| formula | method | remark | result |
|---|---|---|---|
| Ni3Pt/a-Al2O3 gate stack | r2SCAN | a learned potential made the glass | vacuum WF of the gate electrode with the dielectric removed 4.619 eV; unrelaxed interfacial separation energy per unit area 1.373 J/m^2 |
| crystalline Mo3NbN4/a-Al2O3 gate stack, with 7 interfacial O atoms per nm² | r2SCAN | a learned potential made the glass | vacuum WF of the gate electrode with the dielectric removed 4.860 eV |
| crystalline Os3Au/a-ZrO2 gate stack, with 4.5 interfacial O atoms per nm² | r2SCAN | a learned potential made the glass | vacuum WF of the gate electrode with the dielectric removed 6.019 eV; unrelaxed interfacial separation energy per unit area 2.076 J/m^2 |
| CdW on amorphous HfO2 | r2SCAN | a learned potential made the glass | vacuum WF of the gate electrode with the dielectric removed 3.979 eV; unrelaxed interfacial separation energy per unit area 0.887 J/m^2 |
| Nb3W/a-HfO2 gate stack | r2SCAN | a learned potential made the glass | vacuum WF of the gate electrode with the dielectric removed 3.809 eV; unrelaxed interfacial separation energy per unit area 3.203 J/m^2 |
| Ti3Mn/a-HfSiO4 gate stack | r2SCAN | a learned potential made the glass | vacuum WF of the gate electrode with the dielectric removed 3.419 eV; unrelaxed interfacial separation energy per unit area 3.067 J/m^2 |
| crystalline Ru3Zn/a-HfO2 gate stack | r2SCAN | a learned potential made the glass | vacuum WF of the gate electrode with the dielectric removed 4.861 eV; unrelaxed interfacial separation energy per unit area 1.198 J/m^2 |
| crystalline W3AlN4/a-Al2O3 gate stack, with 4.5 interfacial O atoms per nm² | r2SCAN | a learned potential made the glass | vacuum WF of the gate electrode with the dielectric removed 5.827 eV |
| crystalline IrW/a-HfO2 gate stack, with 4.5 interfacial O atoms per nm² | r2SCAN | a learned potential made the glass | vacuum WF of the gate electrode with the dielectric removed 5.881 eV; unrelaxed interfacial separation energy per unit area 2.976 J/m^2 |
| crystalline AlCr/a-Al2O3 gate stack, with 7 interfacial O atoms per nm² | r2SCAN | a learned potential made the glass | vacuum WF of the gate electrode with the dielectric removed 4.338 eV; unrelaxed interfacial separation energy per unit area 2.631 J/m^2 |
| largely disordered Pb/a-HfO2 gate stack, with 4.5 interfacial O atoms per nm² | r2SCAN | a learned potential made the glass | vacuum WF of the gate electrode with the dielectric removed 4.868 eV |
| crystalline Ti3MoC4/a-HfO2 gate stack, with 4.5 interfacial O atoms per nm² | r2SCAN | a learned potential made the glass | vacuum WF of the gate electrode with the dielectric removed 4.973 eV |
| crystalline Ta3ScC4/a-Al2O3 gate stack, with 2 interfacial O atoms per nm² | r2SCAN | a learned potential made the glass | vacuum WF of the gate electrode with the dielectric removed 5.385 eV; unrelaxed interfacial separation energy per unit area 2.747 J/m^2 |
| crystalline TaW/a-ZrO2 gate stack, with 4.5 interfacial O atoms per nm² | r2SCAN | a learned potential made the glass | vacuum WF of the gate electrode with the dielectric removed 5.101 eV; unrelaxed interfacial separation energy per unit area 3.037 J/m^2 |
| crystalline MoWC2/a-Al2O3 gate stack, with 2 interfacial O atoms per nm² | r2SCAN | a learned potential made the glass | vacuum WF of the gate electrode with the dielectric removed 5.126 eV; unrelaxed interfacial separation energy per unit area 1.718 J/m^2 |
| crystalline Ta3YN4 on amorphous HfO2 with 7 O/nm² between them | r2SCAN | a learned potential made the glass | vacuum WF of the gate electrode with the dielectric removed 4.338 eV |
| largely disordered BaLa on amorphous ZrO2 | r2SCAN | a learned potential made the glass | vacuum WF of the gate electrode with the dielectric removed 2.550 eV; unrelaxed interfacial separation energy per unit area 3.973 J/m^2 |
| crystalline CdZr on amorphous HfO2 | r2SCAN | a learned potential made the glass | vacuum WF of the gate electrode with the dielectric removed 3.517 eV; unrelaxed interfacial separation energy per unit area 2.719 J/m^2 |
| crystalline W/a-ZrO2 gate stack, with 4.5 interfacial O atoms per nm² | r2SCAN | a learned potential made the glass | vacuum WF of the gate electrode with the dielectric removed 5.726 eV; unrelaxed interfacial separation energy per unit area 4.454 J/m^2 |
| Ni3Zr on amorphous Al2O3 | r2SCAN | a learned potential made the glass | vacuum WF of the gate electrode with the dielectric removed 3.648 eV; unrelaxed interfacial separation energy per unit area 2.112 J/m^2 |
| Hf3W/a-Al2O3 gate stack | r2SCAN | a learned potential made the glass | vacuum WF of the gate electrode with the dielectric removed 3.443 eV; unrelaxed interfacial separation energy per unit area 3.835 J/m^2 |
| crystalline Ta3Hf/a-HfO2 gate stack, with 4.5 interfacial O atoms per nm² | r2SCAN | a learned potential made the glass | vacuum WF of the gate electrode with the dielectric removed 4.308 eV; unrelaxed interfacial separation energy per unit area 2.887 J/m^2 |
| crystalline MoPt/a-Al2O3 gate stack, with 7 interfacial O atoms per nm² | r2SCAN | a learned potential made the glass | vacuum WF of the gate electrode with the dielectric removed 5.728 eV; unrelaxed interfacial separation energy per unit area 2.056 J/m^2 |
| largely disordered Pb/a-ZrO2 gate stack, with 4.5 interfacial O atoms per nm² | r2SCAN | a learned potential made the glass | vacuum WF of the gate electrode with the dielectric removed 4.909 eV |